| formula | case | functional | remark | ⁷¹Ga quadrupole coupling C_Q (eQV_zz/h) [MHz] | asymmetry ηQ of the quadrupole coupling tensor |
|---|---|---|---|---|---|
| a-InGaZnO₄ at a low density of 5.53 g/cm³ | Ga atom (bonded to 4 O; 3.96 Å from the defect) at an O vacancy holding two H (charge 0; as two H on metals; the missing O was bonded to 3 In and 1 Ga; nearest metals Ga at 1.9 Å, In at 2.3 Å, In at 2.4 Å, In at 2.8 Å and In at 3.6 Å) | r²SCAN | such values missed their lab check; a learned potential made the glass; includes a lasting rearrangement of the glass | 10.9 | 0.78 |